Within r2SCAN, CoPtO$_{2}$ delafossite (biaxially strained by +3% in the (10$\bar{1}$0) plane) is found to have a strain normal to the (10-10) plane of -2.253 %. ZnCa$_{3}$O$_{4}$ (Pm, monoclinic) was studied in PBEsol, where its energy of formation equals -2.52 eV per atom. Within HSE06, Tl$_{3}$H$_{2}$F (I4/mmm, tetragonal) (remark: doubtful: it relaxed to a cell whose proportions differ from the given one's by over 8%; without LO-TO splitting) is found to have a top optical phonon of 889 cm⁻¹. ScBS$_{3}$ (R$\bar{3}$c, rhombohedral) was studied in LDA, where its hole mass (harmonic mean over directions) equals 0.499 m_e. Within PET-OMAD-S (machine-learned potential), Al$_{2}$PtTi (P4/mmm, tetragonal) is found to have a bulk modulus of 145 GPa. LiScSe2 (P-3m1) was studied in r2SCAN0, where its calculated band gap equals 2.90 eV. Ga$_{2}$PtAgTi$_{2}$ (P$\bar{6}$m2, hexagonal) was studied in PBEsol+DMFT, where its largest lasting moment of a d shell in the paramagnet equals 0.310 μB, its largest instantaneous moment of a d shell equals 1.659 μB and its mass enhancement of the quasiparticles equals 1.269. Within vdW-DF3-opt2, Ca$_{2}$SrBaSb$_{2}$O (I4mm, tetragonal) is found to have a volume of 28.6 Å³ per atom.